{"compound": "InSbSe", "space_group": "P2/m", "system": "wavelength: 980, thickness: 1000, diameter: 20, bias: 1, gap: HSE06, bands: semilocal", "method": "a photodiode's simulation (drift-diffusion, with HSE06's gap and AMSET on r2SCAN's bands)", "bandwidth (BW) as a photodiode [GHz]": 7.48, "QE at 980 nm [%]": 97, "bandwidth-efficiency product [GHz]": 7.24, "photodiode saturation current density [A/cm²]": 523.7}
{"compound": "In₂SnSb₂Te₂", "space_group": "R3̄m", "system": "spin polarization neglected", "method": "r2SCAN", "ρ [g cm⁻³]": 6.46, "density of states at the Fermi energy [per eV per atom]": 0.173}
{"compound": "Mg₆SiO₈", "space_group": "Fm3̄m", "method": "r2SCAN", "bulk modulus K [GPa]": 159}
{"compound": "NaPd₃Tl₅", "space_group": "P6/mmm", "method": "r2SCAN", "maximum zone-center phonon frequency without the nonanalytic correction [cm⁻¹]": 197, "frequency of the lowest-lying optical mode [cm⁻¹]": 28, "frequency of Na vibrating in phase with its periodic images [cm⁻¹]": 80}
{"compound": "WTe₅(023) surface", "space_group": "Cmcm", "method": "r2SCAN+rVV10", "workfunction [eV]": 4.5}
{"compound": "LaZn2", "space_group": "P63/mmc", "method": "r2SCAN", "rigidity modulus [GPa]": 31, "Young's modulus E [GPa]": 79}
{"compound": "PtSbSe", "space_group": "P2₁3", "method": "r2SCAN, intrinsic part, bands filled at 300 K", "spin Hall conductivity (r2SCAN) [ħ/e S/cm]": -212, "r²SCAN intrinsic SHC for a spin current polarized along its flow direction [ħ/e S/cm]": 150}
{"compound": "In₂GaAlSiTe₄", "space_group": "P1", "method": "AMSET without the carriers' screening of phonons (r2SCAN's bands fitted to HSE06's, with spin-orbit coupling)", "AMSET thermopower at n = 10¹⁹ cm⁻³ and T = 600 K [μV K⁻¹]": -438, "electron POP scattering rate at 600 K (undoped crystal) [per ps]": 66.4, "polar optical phonon (POP) fraction of intrinsic electron scattering at 600 K [%]": 83, "electrical conductivity at an electron concentration of 10¹⁹ cm⁻³ and 600 K (AMSET) [S/cm]": 71}
{"compound": "TiMoSb₃", "space_group": "P4̄c2", "method": "r2SCAN", "rigidity modulus [GPa]": 42, "Young's modulus E [GPa]": 111}
{"compound": "KSrSbO₃", "space_group": "P2₁3", "method": "r2SCAN", "bulk modulus K [GPa]": 30}
{"compound": "Ba₂SrAu₂Al₂O₅", "space_group": "I2₁2₁2₁", "system": "element: Au", "method": "r2SCAN, harmonic", "RMS displacement of Au along one axis at 298 K (r2SCAN) [angstrom]": 0.151}
{"compound": "Bi₃ScS₆", "space_group": "R3̄", "method": "r2SCAN+rVV10", "ΔEf [eV/atom]": -0.8}
{"compound": "MnGeO₄", "space_group": "P2/c", "method": "r2SCAN", "remark": "without scattering by spins", "lattice thermal conductivity κa at 300 K from r2SCAN BTE calculations [W/m-K]": 28.52, "component of the lattice thermal conductivity tensor along b at 300 K (DFT-r2SCAN, BTE) [W/m-K]": 27.82, "κph ∥ c (300 K, BTE, r2SCAN) [W/m-K]": 32.22, "κL (avg., isotopically pure, 300 K, r2SCAN-BTE) [W/m-K]": 30.22, "r2SCAN Boltzmann-transport lattice thermal conductivity κl along the best-conducting direction at 300 K [W/m-K]": 33.22}
{"compound": "Ca₂YCu₂Si₂S", "space_group": "R3̄m", "method": "PBEsol", "electron-phonon resistivity at 300 K [micro-ohm cm]": 22}
{"compound": "ZnB₂Se₄", "space_group": "I4̄", "method": "r2SCAN+rVV10", "bulk modulus K [GPa]": 74}
{"compound": "LiTiPtGa", "space_group": "F4̄3m", "system": "start: r²SCAN", "method": "G₀W₀@r2SCAN", "lowest direct r2SCAN+G0W0 bandgap [eV]": 1.84, "lowest direct bandgap relative to the fundamental bandgap (one-shot GW from r2SCAN) [eV]": 0.44}
{"compound": "Ba₃Ga₂Ge₄", "space_group": "P31m", "method": "r2SCAN with the coupling to phonons", "r2SCAN Sommerfeld coefficient [mJ/(mol K²)]": 19.36}
{"compound": "Ra₂PbTiO₆", "space_group": "P6₃/mmc", "method": "r2SCAN", "rigidity modulus [GPa]": 66, "Young's modulus E [GPa]": 168}
{"compound": "LaYGa2O6", "space_group": "Pmc21", "method": "MPB, on r2SCAN with the gap of HSE06", "shortest wavelength with anomalous dispersion in a waveguide [nm]": 531}
{"compound": "La₂Ti₄O₁₁", "space_group": "P31c", "method": "r2SCAN", "volume [Å³ per atom]": 11}
{"compound": "Hg₂PoSe(111) surface", "space_group": "P2/m", "method": "r2SCAN+rVV10", "surface formation energy [J/m^2]": 0.2}
{"compound": "(SF₃)(BF₄)", "space_group": "P6₃mc", "method": "r2SCAN+rVV10", "rigidity modulus [GPa]": 4, "Young's modulus E [GPa]": 10}
{"compound": "Be₁₂SiB₆", "space_group": "Pmm2", "method": "r2SCAN", "difference in %R between polarizations (λ = 633 nm) [points]": 10, "red-green coordinate a* minus yellow-blue coordinate b*": 53}
{"compound": "tetragonal PdS", "method": "r2SCAN+rVV10", "ρ [g cm⁻³]": 6.69, "energy above the lowest-energy combination of other phases [meV per atom]": -128, "cohesive energy Ec [eV/atom]": 4.23, "measured": "density = 6.6 g/cm³ (tetragonal, 298.15 K), cohesive energy = 724 kJ/mol, or 3.75 eV per atom (heats of formation)"}